First-principles data

Crystal; Symmetry; System; Method; Remark; Result
β-gallium(III) oxide; -; Pb atom occupying a Ga lattice site, Ga site with O coordination number 6 and average bond distance 2.00 Å, supercell moment 0 μB for charge +1, 1 μB for charge 0; DFT (r2SCAN); "one charge is never the lowest (negative U); the host also self-traps holes; such barriers missed their lab check, and real ones can be far lower"; classical capture barrier from the configuration-coordinate curves (hole capture at charge 0) 0.47 eV
alpha-quartz silica; P3_221; Zr atom occupying a Si lattice site complexed with the O self-interstitial, overall spin moment 1 μB when the defect charge is -1, 0 μB when it is -2, metastable arrangement when it is -1; HISS; such barriers missed their lab check, and real ones can be far lower; "classical capture barrier from the configuration-coordinate curves (electron capture at charge -1) 0.50 eV; Marcus capture barrier (electron capture at charge -1) 0.53 eV; Marcus capture barrier (hole capture at charge -2) 0.90 eV"
cadmium telluride; -; Nb atom occupying a Cd lattice site, spin state with total moment 1 μB for defect charge +2 and 2 μB for defect charge +1; DD-r2SCAN; such barriers missed their lab check, and real ones can be far lower; "classical capture barrier from the configuration-coordinate curves (electron capture at charge +2) 1.68 eV; Marcus capture barrier (electron capture at charge +2) 1.78 eV; classical capture barrier from the configuration-coordinate curves (hole capture at charge +1) 0.01 eV; Marcus capture barrier (hole capture at charge +1) 0.01 eV"
monoclinic hafnia; P2_1/c; Si atom occupying a Hf lattice site complexed with an O vacancy, O site type: 3 × Hf at mean 2.08 Å, spin polarization 0 μB at q = -2 and 1 μB at q = -3, metastable minimum used for q = -2; DD-r2SCAN; "it has rearranged away from the named sites; a lower electronic state was found; one charge is never the lowest (negative U); from an extrapolated curve; such barriers missed their lab check, and real ones can be far lower"; "classical capture barrier from the configuration-coordinate curves (electron capture at charge -2) 0.07 eV; Marcus capture barrier (electron capture at charge -2) 0.01 eV"
aluminum nitride; -; Os atom occupying an Al lattice site, spin state with total moment 2 μB for defect charge +3 and 1 μB for defect charge +2; HISS; such barriers missed their lab check, and real ones can be far lower; "classical capture barrier from the configuration-coordinate curves (hole capture at charge +2) 0.00 eV; Marcus capture barrier (hole capture at charge +2) 0.00 eV"
monoclinic zirconium dioxide; -; Ag atom occupying a Zr lattice site, spin state with total moment 1 μB for defect charge 0 and 0 μB for defect charge -1; DFT (r2SCAN); "one charge is never the lowest (negative U); the same atoms are lower as another defect; the host also self-traps holes; from an extrapolated curve; such barriers missed their lab check, and real ones can be far lower"; "classical capture barrier from the configuration-coordinate curves (hole capture at charge -1) 0.09 eV; Marcus capture barrier (hole capture at charge -1) 0.12 eV"
cubic diamond (carbon); -; substitutional Al complexed with interstitial H, spin state with total moment 1 μB for defect charge -1 and 0 μB for defect charge -2; hybrid DFT (HSE06); "the pair isn't bound at some charges; such barriers missed their lab check, and real ones can be far lower"; "classical capture barrier from the configuration-coordinate curves (electron capture at charge -1) 0.03 eV; Marcus capture barrier (electron capture at charge -1) 0.04 eV"
IGZO; P2/m; Li atom occupying a Zn lattice site complexed with interstitial F, ordered cations, spin moment of 2 μB in the 0 charge state and 1 μB in the -1 charge state; DD-r2SCAN; "the same atoms are lower as another defect; the carrier changes its orbital on the way; from an extrapolated curve; such barriers missed their lab check, and real ones can be far lower"; "classical capture barrier from the configuration-coordinate curves (electron capture at charge 0) 0.10 eV; Marcus capture barrier (electron capture at charge 0) 0.22 eV; classical capture barrier from the configuration-coordinate curves (hole capture at charge -1) 0.02 eV; Marcus capture barrier (hole capture at charge -1) 0.00 eV"
cubic yttria; -; Ni atom occupying an Y lattice site, Y site with O coordination number 6 and average bond distance 2.28 Å, supercell moment 1 μB for charge 0, 2 μB for charge -1; HISS; "the host also self-traps holes; from an extrapolated curve; such barriers missed their lab check, and real ones can be far lower"; classical capture barrier from the configuration-coordinate curves (hole capture at charge -1) 0.06 eV
ordered Hf0.5Zr0.5O2; Pc; F atom occupying an O lattice site, O site, 1 Hf + 2 Zr neighbours at a mean 2.11 Å, net moment 0 μB at charge +1 and 1 μB at charge 0, metastable form at charge +1; DD-r2SCAN; "the carrier changes its orbital on the way; from an extrapolated curve; such barriers missed their lab check, and real ones can be far lower"; "classical capture barrier from the configuration-coordinate curves (electron capture at charge +1) 0.01 eV; Marcus capture barrier (electron capture at charge +1) 0.02 eV"
zircon (ZrSiO4); -; Zr vacancy, spin state with total moment 1 μB for defect charge -3 and 0 μB for defect charge -4; DFT (r2SCAN); "one charge is never the lowest (negative U); the carrier changes its orbital on the way; from an extrapolated curve; such barriers missed their lab check, and real ones can be far lower"; classical capture barrier from the configuration-coordinate curves (hole capture at charge -4) 0.24 eV
gallium phosphide; -; Ni atom occupying a Ga lattice site, spin state with total moment 2 μB for defect charge -1 and 1 μB for defect charge -2; hybrid DFT (HSE06); such barriers missed their lab check, and real ones can be far lower; "classical capture barrier from the configuration-coordinate curves (electron capture at charge -1) 0.47 eV; Marcus capture barrier (electron capture at charge -1) 0.32 eV"
wurtzite GaN; P63mc; Li on Ga's site next to Zn on Ga's site, net spin 2 μB at charge -1 and 1 μB at charge -2; DFT (r2SCAN); "the pair isn't bound at some charges; from an extrapolated curve; such barriers missed their lab check, and real ones can be far lower"; "classical capture barrier from the configuration-coordinate curves (electron capture at charge -1) 1.50 eV; classical capture barrier from the configuration-coordinate curves (hole capture at charge -2) 0.26 eV"
rutile TiO2; P42/mnm; Al on Ti's site, net spin 2 μB at charge +1 and 1 μB at charge 0; hybrid DFT (HSE06); "the carrier changes its orbital on the way; depends on the cell's size; the host also self-traps holes; from an extrapolated curve; such barriers missed their lab check, and real ones can be far lower"; "classical capture barrier from the configuration-coordinate curves (hole capture at charge 0) 0.18 eV; Marcus capture barrier (hole capture at charge 0) 0.18 eV"
β-Si3N4; P63/m; Ti on Si's site next to interstitial H, net spin 0 μB at charge +1 and 1 μB at charge 0, in a metastable form at charge 0; DFT (r2SCAN); "from an extrapolated curve; such barriers missed their lab check, and real ones can be far lower"; classical capture barrier from the configuration-coordinate curves (electron capture at charge +1) 1.43 eV
c-boron arsenide; -; Mn atom occupying a B lattice site, spin state with total moment 3 μB for defect charge +1 and 4 μB for defect charge 0; DD-r2SCAN; "may be a broken-symmetry spin state; from an extrapolated curve; such barriers missed their lab check, and real ones can be far lower"; classical capture barrier from the configuration-coordinate curves (hole capture at charge 0) 0.00 eV
4H-silicon carbide; -; As atom occupying a Si lattice site complexed with a Cl atom occupying a C lattice site, on the hexagonal C and hexagonal Si sites, magnetic moment 0 μB in the +2 charge state and 1 μB in the +1 state, metastable configuration at charge +2; DD-r2SCAN; "depends on the cell's size; from an extrapolated curve; such barriers missed their lab check, and real ones can be far lower"; classical capture barrier from the configuration-coordinate curves (hole capture at charge +1) 1.31 eV
bixbyite In2O3; Ia-3; Re on In's site, on the In site with 6 O neighbours at a mean 2.18 Å, net spin 2 μB at charge +2 and 3 μB at charge +1, in a metastable form at charge +2; DD-r2SCAN; "the host also self-traps holes; from an extrapolated curve; such barriers missed their lab check, and real ones can be far lower"; classical capture barrier from the configuration-coordinate curves (hole capture at charge +1) 0.39 eV
diamond cubic Si; Fd-3m; Au on Si's site next to interstitial Li, net spin 3 μB at charge +1 and 2 μB at charge 0; HISS; "the spin is unsure; from an extrapolated curve; such barriers missed their lab check, and real ones can be far lower"; "classical capture barrier from the configuration-coordinate curves (electron capture at charge +1) 1.80 eV; classical capture barrier from the configuration-coordinate curves (hole capture at charge 0) 0.21 eV"
cassiterite (tin dioxide); -; C atom occupying an O lattice site, overall spin moment 0 μB when the defect charge is +4, 1 μB when it is +3, metastable arrangement when it is +3; HISS; "it has rearranged away from the named sites; one charge is never the lowest (negative U); the same atoms are lower as another defect; an unsure charge correction; from an extrapolated curve; such barriers missed their lab check, and real ones can be far lower"; "classical capture barrier from the configuration-coordinate curves (electron capture at charge +4) 0.00 eV; Marcus capture barrier (electron capture at charge +4) 0.01 eV; Marcus capture barrier (hole capture at charge +3) 0.97 eV"
tetragonal STO; -; Zn atom occupying a Ti lattice site, spin state with total moment 0 μB for defect charge 0 and 1 μB for defect charge -1; hybrid DFT (HSE06); "one charge is never the lowest (negative U); one vibration describes it poorly; depends on the cell's size; may include a distortion of the host itself; from an extrapolated curve; such barriers missed their lab check, and real ones can be far lower"; "classical capture barrier from the configuration-coordinate curves (electron capture at charge 0) 0.32 eV; Marcus capture barrier (electron capture at charge 0) 0.15 eV; Marcus capture barrier (hole capture at charge -1) 0.39 eV"
sphalerite (zinc sulphide); -; S vacancy, spin state with total moment 0 μB for defect charge 0 and 1 μB for defect charge -1; DD-r2SCAN; "from an extrapolated curve; such barriers missed their lab check, and real ones can be far lower"; "classical capture barrier from the configuration-coordinate curves (electron capture at charge 0) 0.01 eV; Marcus capture barrier (electron capture at charge 0) 0.01 eV; Marcus capture barrier (hole capture at charge -1) 1.71 eV"
wurtzite ZnO; P63mc; Cu on Zn's site next to a vacancy of Zn, net spin 4 μB at charge +1 and 3 μB at charge 0; HISS; "the spin is unsure; from an extrapolated curve; such barriers missed their lab check, and real ones can be far lower"; classical capture barrier from the configuration-coordinate curves (electron capture at charge +1) 0.46 eV
α-aluminum oxide; -; Si atom occupying an Al lattice site, spin state with total moment 0 μB for defect charge -1 and 1 μB for defect charge -2; DD-r2SCAN; "it has rearranged away from the named sites; such barriers missed their lab check, and real ones can be far lower"; classical capture barrier from the configuration-coordinate curves (electron capture at charge -1) 0.26 eV
A-lanthana; -; Cr atom occupying a La lattice site, spin state with total moment 3 μB for defect charge 0 and 4 μB for defect charge -1; DFT (r2SCAN); "the carrier changes its orbital on the way; one vibration describes it poorly; the host also self-traps holes; from an extrapolated curve; such barriers missed their lab check, and real ones can be far lower"; classical capture barrier from the configuration-coordinate curves (hole capture at charge -1) 0.55 eV
indium phosphide; -; Ta atom occupying an In lattice site, spin state with total moment 1 μB for defect charge +1 and 2 μB for defect charge 0; DD-r2SCAN; such barriers missed their lab check, and real ones can be far lower; "classical capture barrier from the configuration-coordinate curves (electron capture at charge +1) 0.40 eV; Marcus capture barrier (electron capture at charge +1) 0.37 eV; Marcus capture barrier (hole capture at charge 0) 1.25 eV"
c-boron nitride; -; Cu atom occupying a B lattice site, spin state with total moment 3 μB for defect charge +1 and 2 μB for defect charge 0; HISS; such barriers missed their lab check, and real ones can be far lower; "classical capture barrier from the configuration-coordinate curves (hole capture at charge 0) 0.18 eV; Marcus capture barrier (hole capture at charge 0) 0.16 eV"